Simulation summary

LaPt4Hg (131) (Cmmm); r²SCAN; vacuum work function 4.37 eV
MnPtB (150) (Cmcm); r²SCAN; vacuum work function 4.84 eV
NdThNi4 (20-23) (P6/mmm), NM calculation; PBEsol; vacuum work function 3.33 eV
ordered AcSe0.5S0.5 (10-17) (R-3m); r²SCAN; vacuum work function 2.67 eV
Zr11NbSn6 (11-20) (P-31m); r²SCAN; vacuum work function 4.02 eV
Ni2CuAl (Fm-3m), (331) surface; r²SCAN; vacuum work function 4.68 eV
ThCo (R-3m), (0001) surface; r2SCAN+rVV10; vacuum work function 3.38 eV
PtAg3 (101) (I4/mmm); r²SCAN; vacuum work function 4.29 eV
ReAl2 (110) (I4/mmm); r²SCAN; vacuum work function 4.17 eV
L10 NiPt (100); r²SCAN; vacuum work function 4.74 eV
LiMgCuAl (110) (F-43m); PBEsol; vacuum work function 3.66 eV
ScGeSe3 (010) (Cmc2_1); r2SCAN+D4; vacuum work function 5.74 eV